DFT results

Task: estimate the HSEsol result for Pd2Pt2Cu [Cmcm].
Answer: density of states within about 0.2 eV of the Fermi level 0.945 states/eV per atom

Q: What does PBEsol+D3(BJ) give for GaAlS3 [Cmc21]?
A: The calculated smallest direct gap is 2.597 eV.